Simulation summary

We ran LDA on a neutral Sn vacancy (site 1 of 5) in Sn5Ge6Si5 [P1] (32-atom cell, from the pure elements) (remark: doubtful: it includes the strain energy of another functional's geometry) and found that its formation energy is 2.7 eV.